DFT results

crystal, symmetry, system, method, remark, surface energy [J m⁻²]
Ag8Hg3Sn4NbSe16, P1, (100) surface, r2SCAN+rVV10, -, 0.2
ordered Mg0.2Zn0.8O, Cmc21, (510) face, r2SCAN, -, 1.2
Ni2Rh3, C2/m, (11-2) face, r2SCAN, -, 2.1
U2Ru5In, Pbam, (031) face, r2SCAN, -, 1.6
La3CuGeS7, P63, (10-10) surface, r2SCAN, -, 0.7
Sr2Sn(OH)8, P21/c, (100) surface, r2SCAN, -, 0.3
LaNbO4, I41/a, (101) surface, r2SCAN, -, 1.0
Ca8Mg8ZrO4(AsO4)7F8, C2, (201) surface, r2SCAN, perhaps lowered by a distortion, 0.7
Mg7Sn3O2, Cmmm, (010) face, r2SCAN, -, 0.4
Ta8Sn, R-3, (2-1-13) surface, r2SCAN, -, 2.4
ZrCu8Cd3, R3m, (10-11) face, r2SCAN, -, 1.5
Pb3TiO5, P21, (100) face, r2SCAN, -, 0.4
HoSc2Fe9, R-3m, (01-15) surface, r2SCAN, -, 2.0
Ca2YNbO6, P21/c, (11-3) face, r2SCAN, -, 1.2
CdGa4Sb4Se, R3m, (10-11) surface, r2SCAN, -, 0.6
Ta2NbSe2S4, Cm, (001) face, vdW-DF3-opt2, -, 0.2